Computed values

[PET-OMat-S+D3(BJ) (machine-learned potential)] rhombohedral Ga5In2P7 (R3m, no. 160): lowest ω_opt(Γ) (< 0 if imaginary) = 36.24 1/cm